First-principles data

1. CaCO3 [P21]: r²SCAN magnetic moment 0.00 μB per atom
2. ScFeAl2 [Cmcm]: r²SCAN (remark: the magnetic order is undecided) magnetic moment 0.00 μB per atom
3. ordered PrMn2Ge0.25Si0.75C [P4mm]: r²SCAN (remark: 4f moments left out) magnetic moment 0.00 μB per atom
4. MgFeVO4 [Imma]: r²SCAN+U formation energy -2.41 eV per atom
5. Ti4MnIn2Ga [Pmmm]: r²SCAN formation energy -0.28 eV per atom
6. ordered ZnTe0.5Se0.5 [P-4m2]: r²SCAN+rVV10 bulk modulus 59 GPa
7. Ag2HfIrO5 [C2/m]: r²SCAN volume 13.0 Å³ per atom
8. Ag2Cu(SO4)F2(31-2) surface [Cm]: r²SCAN (remark: may be polar) surface energy 0.37 J/m²
9. Zn3Mo2N4 [R3m]: r²SCAN formation energy -0.31 eV per atom
10. Li2MgIn2VO6 [C2/m]: r²SCAN+U volume 10.5 Å³ per atom
11. Co3Ni2Rh6Be2Al3 [P4/mmm], double counting: fixed, kelvin: 600: PBEsol+DMFT at 600 K with a fixed double counting, paramagnetic paramagnet's gap by DMFT 0.0 eV, mass enhancement by DMFT 2.70, electronic heat capacity coefficient γ by DMFT, per formula unit 150.2 mJ/(mol K²), paramagnet's largest lasting local moment along one axis by DMFT 1.12 μB, largest instantaneous local moment along one axis by DMFT 1.69 μB
12. WO2 [Pbcn]: r²SCAN+U bulk modulus 243 GPa
13. Co5Ni2(421) surface [C2/m]: r²SCAN work function 4.42 eV
14. Cu7O3 [P4/mmm]: r²SCAN volume 13.7 Å³ per atom
15. YCoGaTe5 [P1]: r²SCAN+rVV10 volume 30.2 Å³ per atom
16. Pd5CuTe [P4/mmm]: r²SCAN density 10.45 g/cm³, cohesive energy 4.00 eV/atom, states at Fermi level 0.424 per eV per atom
17. Zr2PtSb4 [Pm]: r²SCAN+rVV10 volume 22.7 Å³ per atom
18. Y2AgCuO4 [P-1]: r²SCAN density 5.67 g/cm³, cohesive energy 5.83 eV/atom
19. Ag2HfSiO5 [P21/c]: r²SCAN+rVV10 calculated least direct gap 1.84 eV
20. Ni2PdSnO5 [P1]: r²SCAN+U+rVV10 formation energy -1.15 eV per atom
21. CuGa3O6 [R3]: r²SCAN volume 9.6 Å³ per atom
22. Fe3Ni24Si5 [Pm-3m]: r²SCAN magnetic moment 0.58 μB per atom
23. Ca3ZrO5 [Cmc21]: r²SCAN density 3.98 g/cm³, energy above competing phases 38 meV/atom, cohesive energy 6.30 eV/atom
24. GaSiO2 [P1]: r²SCAN formation energy -2.21 eV per atom